Computed values

Compound; Case; Theory; Remark; Result
oxygen vacancy in amorphous In–Ga–O (In:Ga = 2:1); sample #8, 180 atoms; r2SCAN + transition-state theory; "a learned potential made the glass; not checked against measurements"; log10 of the diffusivity's Arrhenius prefactor in cm²/s (charge +2, 100 to 400 °C) -2.7
H interstitial in an amorphous In-Zn mixed oxide (In:Zn = 2:1 by moles of metal); sample #7, 168 atoms; HISS + transition-state theory with r2SCAN prefactors; "a learned potential made the glass; the activation energy is too high, to judge by measurements"; log10 of the diffusivity's Arrhenius prefactor in cm²/s (charge +1, 100 to 400 °C) -1.2